We ran PBE on a sheet of W2Se3S (+0.5% biaxial strain in its plane) and found that its hole mass (harmonic mean over directions) is 0.434 m_e, its energy relative to the unstrained cell is 0.667 meV/atom and its mean in-plane stress, positive in tension is 0.740 N/m. We ran PBEsol on MnS₂Zn in Cm (under biaxial strain of -0.5% in the (001) plane) and found that its calculated band gap is 1.31 eV. We ran HSE06@PBE on CsF₂IPb in Pmmm and found that its calculated smallest direct gap is 3.894 eV. When unstrained MoO3 (Pnma) is measured, the Debye temperature is 340 K (calorimetric, specific heat). When MoO3 in Pm-3m (on the lattice of ReO3) is calculated with PBEsol, the shear modulus (Hill average) is 119.2 GPa, the Young's modulus (Hill average) is 307.3 GPa, the elastic constant C12 is 55.61 GPa, the elastic constant C44 is 61.41 GPa, the transverse speed of sound in a polycrystal is 5.164 km/s and the elastic Debye temperature is 722.6 K.